Na2HfWO6 (R-3) by r2SCAN meta-GGA -> volume 12 Å³/atom
FeAgZn4 (P4/mmm) by r2SCAN meta-GGA -> volume 14 Å³/atom
Rb2KLiBr4 (Imma) by r2SCAN+rVV10 -> volume 34 Å³/atom
La3Te4O10Cl5 (P-1) by r2SCAN meta-GGA -> volume 20 Å³/atom
SmHoY2N4 (P2/m) by r2SCAN meta-GGA -> volume 15 Å³/atom
C11H8N4O7 (P-1) by r2SCAN+rVV10 -> volume 10 Å³/atom
NpPdBi (F-43m) by r2SCAN+rVV10 -> volume 26 Å³/atom
YCoIn4Ga (P4/mmm) by r2SCAN meta-GGA -> volume 21 Å³/atom
La2Pd6Si (P-3m1) by r2SCAN meta-GGA -> volume 19 Å³/atom
BaPd4CuSb2 (R-3m) by r2SCAN meta-GGA -> volume 21 Å³/atom
Sc6As3P2Te (C2/m) by r2SCAN meta-GGA -> volume 21 Å³/atom
NaLiAl2Te4 (I-4) by r2SCAN+rVV10 -> volume 32 Å³/atom